## TiSi2 (Strukturbericht C54), (101) twin boundary, Al on Ti site, substituting on the most compressed Ti site, one solute atom per 0.80 nm², with a the shortest axis and c the longest
r²SCAN results
remark: not checked against measurements
impurity segregation energy with respect to a substitutional lattice site in bulk TiSi2 (negative if bound): 0.17 eV

## the aqueous equilibrium [Cd(C3H2O4)(H2O)6] + C3H2O4²⁻ ⇌ [Cd(C3H2O4)2(H2O)3]²⁻ + 3 H2O, ligand, in any protonation state: malonate
LC-ωPBE-D3(BJ)/SMD//B3LYP-D4 with no outer waters results
remark: the same calculation in ωB97M-V/SMD missed its lab check; the method's mean absolute error on like measurements is 10.4 log units
log10 of the stability constant at 25 °C: 11.6

## cation-codoped polar orthorhombic Hf0.5Zr0.5O2 containing Mg (6.25% of cation sites) and Nb (12.5% of cation sites), stress-free, single Hf13Zr13Nb4Mg2O64 special quasirandom structure, collective polarization reversal through the nonpolar tetragonal intermediate
r²SCAN+rVV10 results
remark: this method missed its lab check; the tetragonal structure is distorted; real films switch at far lower fields
Ec,int from the path's maximum slope, forward direction: 9.3 MV/cm
Ec,int from the path's maximum slope, backward direction: 12.1 MV/cm

## anatase titania, Ni_Ti, charge +1, spin 1/2, about Cs symmetry, nucleus: Ti with 6 O at 1.93 to 1.98 Å, 5.55 Å from the atom with the most spin
DD-PBE0 on HSE06 geometries results
remark: a lower, rearranged state exists
spin density integrated over the atom's Voronoi cell: -0.002 electrons

## beta-silicon nitride (P63/m, no. 176), nearest-neighbor B_Si–O_N pair, 3-fold Si-coordinated N site, mean distance 1.74 Å, total magnetic moment 1 μB for q = -1 and 0 μB for q = -2, metastable configuration for q = -1
DD-r²SCAN results
remark: one charge is never the lowest (negative U); the pair isn't bound at some charges; such barriers missed their lab check, and real ones can be far lower
Eb,n (classical, CC diagram, q = -1 before capture): 0.03 eV
Marcus electron-capture barrier, q = -1: 0.02 eV
non-radiative hole-capture barrier by Marcus theory, starting from charge state -2: 1.25 eV

## amorphous Ga-Zn-O with Ga:Zn = 1:5, O atom (bonded to 4 Zn at 1.94 to 1.97 Å), defect-free, melt-quenched sample 3
r²SCAN with semicore states results
remark: such values missed their lab check; a learned potential made the glass
NQCC C_Q for ¹⁷O: 1.71 MHz

## B2H6 on hydroxyl-covered β-Ga2O3(010), terminal OH density 5.8 nm⁻², bridging OH density 5.8 nm⁻², coverage 0.73 × 10¹⁴ cm⁻², molecular state
r²SCAN+rVV10 results
remark: not checked against measurements
energy of adsorption, negative when adsorption is favorable: -0.44 eV

## reaction Al(CH3)3* → Al(CH3)2* + CH3* on Al-terminated γ-TiAl(110) precovered with 8.8 Cl per nm², 1.37 nm² of surface per periodic cell
r²SCAN+rVV10//rev-vdW-DF2 results
remark: the same calculation in rev-vdW-DF2 missed its lab check on clean surfaces' barriers; the surface itself rearranges; the layer rearranges into a lower form than its reference; the layer has a lower arrangement that the search missed; counts from the reactant's rearranged layer; the search may have missed a lower arrangement of the layer; may include a further rebuilding of the surface; the layer is metastable; the slab's lower magnetic state isn't used
Ea of the reverse step, with the products adsorbed apart as the reference: 1.22 eV

## amorphous multicomponent oxide with In, Ga and Zn cations in a mole ratio of 4:2:3, O atom (bonded to 2 In and 1 Ga; 3.45 Å from the defect) at an O vacancy with one H 2.8 Å away (charge -1; as H on metal; the missing O was bonded to 3 In; the metals nearest to the vacant site are In at 1.9 Å, In at 2.0 Å, In at 2.5 Å, In at 3.1 Å and In at 3.2 Å)
r²SCAN results
remark: not checked against measurements; a learned potential made the glass; metals trap two of the electrons, and in HSE06 such forms are almost never as stable as charge +1; without the cell's charged background, about 0.2 eV higher per unit of positive charge; with the core hole its sign may differ
initial-state O 1s core-level shift (CLS) from the mean O binding energy in the defect-free film: 0.17 eV
initial-state ΔBE(O 1s) vs. the same atom without the defect: 0.02 eV

## cobalt monosilicide (CoSi) (P213, no. 198), free-standing (111) slab, 0.76 nm thick,, N-covered top face (3 atoms per nm², ordered), Co termination cut 0.71 Å above the next Si layer, opposite face unlike it, 12 atomic planes
PBEsol on rescaled r²SCAN geometries results
remark: not checked against measurements
energy of adsorption per nitrogen atom from 1/2 N2, negative when bound, neglecting zero-point vibrations: -0.30 eV

## wurtzite gallium(III) nitride (P63mc, no. 186), nearest-neighbor Cd_Ga–Zn_Ga pair, total magnetic moment 2 μB for q = 0 and 1 μB for q = -1
r²SCAN results
remark: depends on the cell's size; from an extrapolated curve; such barriers missed their lab check, and real ones can be far lower
height of the crossing point above the initial-state minimum in the configuration coordinate diagram, hole capture at q = -1: 0.00 eV

## amorphous In-Zn oxide (In:Zn = 2:1), O atom (bonded to 3 In; 1.61 Å from the defect) at interstitial H (charge +1; as a hydroxyl; nearest metals In at 2.6 Å, In at 2.7 Å, In at 2.8 Å, In at 2.9 Å and In at 3.0 Å)
HSE06 on r²SCAN geometries results
remark: such values missed their lab check; a learned potential made the glass
NQCC C_Q for ¹⁷O: -4.94 MHz

## gas-phase silylation Rh(MeCp)(chd) + SiH4 → Rh(SiH3)(chd) + MeCpH, MeCpH: 1-methylcyclopentadiene, chd: 1,3-cyclohexadiene
ωB97X-D3(BJ) results
bond length r(Rh–C) (reactant 1, reacting bond): 2.20 Å
Mayer bond index for the Rh-C bond that reacts in the first reactant: 1.85
Hirshfeld atomic charge on rhodium in reactant 1: 0.33 e
length of the reacting H–Si bond in the second reactant: 1.48 Å
MBO of the reacting H–Si bond in reactant 2: 0.96

## amorphous In-Ga oxide (In:Ga = 3:1), In atom (bonded to 6 O; 3.72 Å from the defect) at an O vacancy (charge 0; the missing O was bonded to 4 In; nearest metals In at 1.7 Å, In at 2.2 Å, In at 2.4 Å, In at 2.8 Å and In at 3.3 Å)
r²SCAN results
remark: such values missed their lab check, which had only other elements; a learned potential made the glass; it may ionize in a larger cell
nuclear quadrupole interaction constant C_Q(¹¹⁵In): -210 MHz
ηQ: 0.54

## near-interface V_Ga, fully strained (pseudomorphic) Al0.5Ga0.5N on GaN(0001), interface 2: N-polar GaN(000-1) in contact with Al0.5Ga0.5N, site 6.0 Å into Al0.5Ga0.5N with 4 N neighbours
HSE06 results
remark: one site in one model; one charge is only metastable; the defect moves or rebonds away from this site; not converged with the cell's size; this method missed its lab check
Fermi level position above the GaN VBM where the stable charge state changes between +4 and +3: -0.16 eV
depth of the (+4/+3) level below the GaN conduction band minimum: 3.37 eV
Fermi level position above the Al0.5Ga0.5N VBM where the stable charge state changes between +4 and +3: 0.30 eV
depth of the (+4/+3) level below the Al0.5Ga0.5N conduction band minimum: 3.84 eV

## the reaction Cu(acac)2* + H* → Cu(acac)* + Hacac* on Al-terminated θ-CuAl2(001), Hacac: acetylacetone (enol), acac: acetylacetonate
RPBE//rev-vdW-DF2 results
remark: this method puts whole depositions too far uphill; the surface itself rearranges
reaction energy with each species adsorbed separately: -0.62 eV

## Σ9 (221) symmetric tilt boundary about [1-10] in fcc Cu, with S on a Cu site, areal density of 1 S per 0.39 nm² of interface, extension normal to the interface at 0 K, in-plane cell vectors frozen, 80-site bicrystal, minimum width 5.1 Å, interfaces 12 Å apart, strain relative to the S-free bicrystal length, tensile stress positive
r²SCAN results
normal component of stress at 0% extension: -0.9 GPa
normal component of stress at 3% extension: 4.4 GPa
normal component of stress at 6% extension: 8.7 GPa
normal component of stress at 9% extension: 11.4 GPa
normal component of stress at 10.5% extension: 11.9 GPa
normal component of stress at 15% extension: 9.8 GPa

## zircon (ZrSiO4), nearest-neighbor P_Si–V_Zr pair, q = -1
r²SCAN results
remark: such values missed their lab check
average change in oxygen 1s binding energy from its perfect-crystal value for 2 atoms 4.6 Å from the defect center (initial-state approximation): -0.15 eV

## pristine Co(0001), ordered monolayer of the phosphonic acid C6H6F9O3P (R-PO(OH)2 → RPO3H* + ½ H2, R = 1H,1H,2H,2H-perfluorohexyl), 1-molecule cell, 2.72 molecules/nm²
rev-vdW-DF2 results
N_gauche in the tails: 0 per cell
number of adsorbate–surface bonds averaged over the molecules: 3 per molecule
mean bond length between adsorbate O and surface Co: 2.10 Å

## saddle-point configuration for an inward F hop at the (Ni,Si)-terminated NiSi(111) surface, axes b < a < c, the most weakly bound atom of an adsorbed layer of 10.4 F atoms/nm² (8 per cell), with the others left on the surface, between its most stable site on the surface and that up to 2.15 Å deep
rev-vdW-DF2 results
remark: the saddle leads to a state with another adatom moved
signed vertical distance of F above the clean slab's top atoms: -1.67 Å
nearest-neighbor F–Si distance: 1.80 Å
nearest-neighbor F–Ni distance: 2.01 Å
distance from F to its nearest F neighbor in the adlayer: 3.73 Å
Bader net atomic charge Q(F): -0.88 e

## a single Pt adatom on Ta(110) under 1.5% of biaxial tension
transition-state theory on PBEsol with r²SCAN+rVV10's prefactor results
remark: not checked against measurements
Γ_hop per path in the easiest direction at 25 °C: 1.8 s⁻¹
Γ_hop per path in the easiest direction at 100 °C: 420 s⁻¹
Γ_hop per path in the easiest direction at 250 °C: 210000 s⁻¹
Γ_hop per path in the easiest direction at 400 °C: 6.4e+06 s⁻¹

## amorphous In-Ga-O with In:Ga = 1:2, O atom (neighbours Ga at 1.81 Å (which has 4 O), Ga at 1.83 Å (4 O), Ga at 2.04 Å (4 O); 2.42 Å from the defect) at an O vacancy holding two H (charge 0; as two H on metals; the missing O was bonded to 1 In and 2 Ga; nearest metals Ga at 2.0 Å, Ga at 2.2 Å, In at 2.3 Å, Ga at 2.8 Å and Ga at 3.5 Å)
LAK ΔSCF on r²SCAN geometries results
remark: not checked against measurements; a learned potential made the glass
O 1s XPS binding energy shift vs. the mean over O atoms in the defect-free film: 0.06 eV

## zirconium mononitride (ZrN) (Fm-3m, no. 225), under uniaxial tension along [110], all other stress components relaxed
r²SCAN results
transverse strain perpendicular to the loading direction and to [001] at 15% tensile strain: -4.0 %
transverse strain perpendicular to the loading direction and to [001] at 17.5% tensile strain: -4.4 %
transverse strain perpendicular to the loading direction and to [001] at 20% tensile strain: -4.8 %

## V_O in a-In-Sn-Zn-O (In:Sn:Zn = 1:1:1), averaged across sites
r²SCAN results
remark: a learned potential made the glass; not checked against measurements; the RPA puts such levels lower in energy; leaves out sites that trap nothing, so probably too deep for the whole film; some of its traps are shallow in r2SCAN, and may ionise in a larger cell
trap depth Ec − Et (2+/0): -0.57 eV
(+2/0) charge transition level below the conduction band minimum, after any downhill hop in each charge state: -0.70 eV
+2/0 transition level below the conduction band, with both charges kept at one site: -0.27 eV